Computed values

Formula & Space group & System & Functional & net magnetization [μB/atom] \\
\hline
vanadium indium oxide (V$_{2}$InO$_{6}$) & No. 12 & biaxially strained by +2.25% in the (001) plane & HSE06 hybrid DFT & 0.11 \\